Calculated properties

adsorbed I atom on Cl-precovered Rh(111), Cl precoverage 6.0 × 10¹⁴ cm⁻² (1.01 nm² cell) was studied in rev-vdW-DF2, where its d(I_ads–Rh_surf), shortest equals 2.67 Å.